DFT results

According to r²SCAN+rVV10 on r²SCAN geometries, one impact of a neutral 25 eV Kr atom on fluorinated monoclinic HfO2(-111), with 18.3 F per nm² (incident along the normal, on a line that passes 1.14 Å from F 1.0 Å above the top and 1.30 Å from Hf 0.5 Å below the top, slab at 0 K) (remark: not checked against measurements; one trajectory, not a mean; too near zero to tell its sign) has an energy of the relaxed post-impact slab and all outgoing species at rest, relative to the initial slab plus the isolated projectile of 0.04 eV. According to r²SCAN+rVV10, the band of the Al-O stretch of OH bonded to Al and Hf (one mode per cell) at the reacting site after the step O-H* + HfCl4 → O-HfCl3* + HCl on amorphous Al₂O₃ with 7.2 OH/nm² (computational cell 1.1 nm² in area) (remark: not checked against measurements; one small patch, and a learned potential made the glass; other bonds also changed, which the equation doesn't show; the product may have lower forms) has an absolute IR intensity A per cell (E-field perpendicular to the surface) of 13 km/mol. At the r²SCAN-D4/SMD//B3LYP-D4 with 12 explicit outer waters level, the aqueous equilibrium [Zr(C2O4)2(H2O)4] ⇌ [Zr(C2O4)2(OH)(H2O)3]⁻ + H⁺ (ligand, in any protonation state: oxalate) (remark: the same calculation in ωB97M-V/SMD missed its lab check; the method's mean absolute error on like measurements is 2.6 log units) shows a pK_a at 25 °C of 3.2. According to r2SCAN meta-GGA, cleavage on the (310) plane of silicon (Si) (#227) (cleaved through an atomic plane, its atoms divided between the two surfaces) (remark: this cut was chosen for its relaxed work, and a flat one may break fewer bonds) has a surface broken bond density D_b of 12.8 per nm². At the transition-state theory on rev-vdW-DF2//r²SCAN+rVV10 level, the reaction O-H* + LaCp3 → O-La(C5H5)2* + CpH (first ligand exchange) on α-cristobalite SiO₂(101) surface with 4.9 single silanol groups/nm² (simulation box cross-sectional area: 1.63 nm2) (remark: r2SCAN+rVV10 missed its lab check on barriers; the products lie above the transition state) shows a log_10 k(100 °C) for barrier crossing by the adsorbed reactant (k in s⁻¹) of 5.7, a log_10 k(200 °C) for barrier crossing by the adsorbed reactant (k in s⁻¹) of 7.1, a log_10 k(300 °C) for barrier crossing by the adsorbed reactant (k in s⁻¹) of 8.0 and a log_10 k(400 °C) for barrier crossing by the adsorbed reactant (k in s⁻¹) of 8.7. According to LC-ωPBE-D3(BJ)/SMD//B3LYP-D4, aqueous H₂O₂/H₃O⁺ oxidation of the In-As bond in the InAs model cluster In(OH)₂(H₂O)-AsH₂ (3 further explicit H2O molecules, [etchant] 1 M, preassociated, alternative path, multistep oxidation pathway) (remark: this method missed its lab check; the vibrations don't confirm a saddle; the metal has fewer neighbors than in many solids, so may react far more easily than its film; the metal may hold too few waters; ωB97M-V's barriers on metals are below measured ones) has an overall free-energy barrier ΔG‡ (25 °C, largest climb from the reactants or any earlier minimum) of 124.2 kJ mol⁻¹. According to LAK ΔSCF on r²SCAN geometries, an O atom (neighbours Ga at 1.97 Å (which has 4 O), Zn at 1.97 Å (4 O), Zn at 2.10 Å (4 O), Zn at 2.11 Å (4 O); 3.89 Å from the defect) at an O vacancy (charge 0; the missing O was bonded to 3 Ga; nearest metals Ga at 1.6 Å, Ga at 1.7 Å, Zn at 3.4 Å, Zn at 3.4 Å and Ga at 3.5 Å) in a-GaZnO (Ga:Zn = 2:1) (remark: not checked against measurements; a learned potential made the glass; includes a lasting rearrangement of the glass) has an O 1s core-level binding energy shift relative to the O average in the defect-free film of 0.34 eV. At the ωB97X-D3(BJ) level, the gas-phase abstraction Ru(PhEt)(chd) + F → Ru(cyclo[C(CHCH3)CHCHCHCHCH])(chd) + HF (PhEt: ethylbenzene, chd: 1,3-cyclohexadiene) shows a net atomic charge of Ru in the first product by Hirshfeld partitioning of 0.33 e, a F–H internuclear separation for the new bond in the second-listed product of 0.93 Å, a Mayer bond order (MBO) of the newly formed F–H bond in the second product of 0.97 and a Hirshfeld atomic charge of F in the second reaction product of -0.22 e. According to r²SCAN molecular dynamics, one impact of a neutral 25 eV Ar atom on molybdenum (110) with 0.5 monolayer of adsorbed oxygen in threefold hollow sites, forming a (2×1) superstructure (θ_i = 0°, aim point 0.1 Å off the centre of the largest gap between the top atoms, impact parameters 1.57 Å to Mo (0.1 Å below the top) and 1.60 Å to Mo (0.1 Å below the top), T = 0 K, depth zero at the host's topmost atom and positive inward) (remark: one trajectory, not a mean) has a slab kinetic energy at 233 fs of 11.01 eV and a slab kinetic energy at 359 fs of 6.11 eV. According to optB88-vdW//rev-vdW-DF2, RhOCp adsorbed on Rh(100) (remark: the same calculation in rev-vdW-DF2 missed its lab check; a bond is so stretched that an adsorbate may be little more than its pieces) has a formation energy referenced to solid Rh and gas-phase CH₄, H₂O and H₂ of 4.61 eV. At the GGA-PBEsol level, wurtzite ZnS alloyed with Ca at 4.17% of the cation sites (σ = 0, monodomain, single SQS configuration, Zn₄₆Ca₂S₄₈) (remark: not checked against measurements) shows a second-order elastic constant C11 of 118 GPa, a second-order elastic constant C12 of 58 GPa, a second-order elastic constant C13 of 49 GPa, a second-order elastic constant C33 of 132 GPa and a second-order elastic constant C44 of 26 GPa. At the r²SCAN+rVV10 + harmonic transition-state theory level, an S vacancy near the interface of amorphous HfO₂ on monolayer MoS₂ (1.5 Å into the monolayer MoS2 from interface 2, total charge +1, reaction: H in the S vacancy → the vacancy + H on a nearby anion) (remark: one path at one site in one model; the products have a lower arrangement; only H's modes are counted; no tunnelling; not checked against measurements) shows a reverse H/D kinetic isotope effect at 125 °C of 2.9 and a reverse H/D kinetic isotope effect at 400 °C of 2.0.